Simulation summary

HSE predicts that the AsPdRh (10-10) surface in P-62m (t_film = 16.7 Å) (remark: doubtful: it includes the strain energy of another functional's geometry) has a surface energy γ of 1.50 J m⁻².

LDA predicts that a neutral Zn-on-Sn antisite in Cu2ZnSnO4 in C2/m (32-atom cell) has a net spin magnetisation per cell of 2 μB and a maximum site-projected spin moment of 0.201 μB.

SevenNet-l3i5 (machine-learned potential) predicts that neutral antisite yttrium on the gold sublattice (next to 6 Au and 8 Y) in Au5InY4 in P4/mmm (40-atom supercell, referenced to the pure elements) has an E_form of 2.26 eV.

PET-MAD-S 1.6 (machine-learned potential) predicts that a neutral In vacancy in Ni6In2N in P4/mmm (36-atom cell, from the pure elements) has an E_form of 2.20 eV.

HSE predicts that the Cl4K2O2Os (101) surface in I4/mmm (t_film = 16.3 Å) has a computed minimum direct energy gap of 3.347 eV.

GGA-PBEsol predicts that Co5Ge4Ni2 in P3m1 has an electronic DOS in a window of about ±0.4 eV centered on the Fermi energy of 0.918 states/eV per atom, a spin polarization near the Fermi level of -26.62 % and a maximum site-projected spin moment of 1.097 μB.

HSE gives a neutral C interstitial in Ba3Rh2BiO9 in P-3m1 (30-atom cell) (remark: doubtful) a computed largest energy gap near the Fermi level of 1.028 eV, a net spin magnetisation per cell of 0.500 μB and a maximum site-projected spin moment of 0.164 μB.

r²SCAN gives ordered In0.5Al1.5BAs3 in P1 an a-axis lattice constant of 3.858 angstrom, a b of 6.690 angstrom and a c of 10.38 angstrom.

r²SCAN gives a (001) film of IrGeSe (about 14 Å thick (on the ordered crystal's own axes), with Te for the outermost Se) a computed E_gap of 0.00 eV.

HSE predicts that C3Ge8Sn3 in Cm has an electronic DOS in a window of about ±0.4 eV centered on the Fermi energy of 0.079 states/eV per atom.

r2SCAN+SOC predicts that a palladium-on-platinum substitution (9-fold site) in HfNiPt2Si4 in Pm (1 of 8 replaced) has an electronic DOS in a window of about ±0.4 eV centered on the Fermi energy of 0.337 states/eV per atom.

PBEsol+D3 predicts that a strontium-on-rubidium substitution (8-fold site) in GeHgRb2Se4 in I-4 (1 of 8 replaced) has a computed largest energy gap near the Fermi level of 0.989 eV and a computed gap between the highest occupied and lowest unoccupied levels of 0.000 eV.

rev-vdW-DF2 gives Bi2Cl2STe in Cm a computed E_gap of 0.97 eV.

HISS+SOC gives the GePtZr2 (010) surface in P21/m (t_film = 5.9 Å) a computed E_gap of 0.00 eV.

MACE-MPA-0 (machine-learned potential) predicts that the CrNi2 (001) surface in I4/mmm (t_film = 10.7 Å) has a surface energy γ of 2.59 J m⁻².

GGA-PBEsol predicts that the lanthanum indium oxide (010) surface in P21/m (t_film = 4.1 Å) has a surface energy γ of 0.83 J m⁻².

r²SCAN gives CeNi9Si2 in I41/amd an enthalpy of formation of -0.45 eV atom⁻¹.

LDA gives SrPbSe2 in R-3m a hole effective mass mh* harmonically averaged over directions of 0.331 m_e.

optB88-vdW predicts that a ruthenium-on-aluminum substitution (site 1 of 3) in h-Al2Ti (12.5% Ru-doped) has an electronic DOS in a window of about ±0.4 eV centered on the Fermi energy of 0.724 states/eV per atom.

GGA-PBEsol predicts that a neutral lead-site vacancy (site 2 of 6) in Pb6S3Se4Sn in P1 (28-atom supercell) has an average displacement of first-nearest-neighbor atoms away from the defect site of 0.105 angstrom and a largest atomic shift in the host crystal of 0.334 angstrom.

r²SCAN predicts that NbO8V3 in C2/m has a crystallographic density Dx of 4.147 g/cc, a nearest-neighbor distance averaged over all atoms of 1.783 angstrom, an a-axis lattice constant of 8.416 angstrom, a b of 5.752 angstrom, a c of 6.183 angstrom and a cell angle beta (conventional cell) of 90.73 degrees.

r2SCAN+rVV10 predicts that neutral lithium at an interstitial site in MoTe4Ti in P-6m2 (24-atom supercell) has a largest atomic shift in the host crystal of 0.097 angstrom.

LDA gives a lead-on-scandium substitution (site 1 of 3) in ordered Sc0.5In0.5N in P3m1 (1 of 9 replaced) (remark: doubtful: the moment doesn't fit the electron count, so bands are partly filled on this k-mesh) a net spin magnetisation per cell of 0.875 μB and a maximum site-projected spin moment of 0.155 μB.

r²SCAN gives a neutral strontium-site vacancy in CoCuP2Sr2 in P-6m2 (24-atom supercell) an electronic DOS in a window of about ±0.4 eV centered on the Fermi energy of 0.286 states/eV per atom, a spin polarization near the Fermi level of -15.62 % and a maximum site-projected spin moment of 1.688 μB.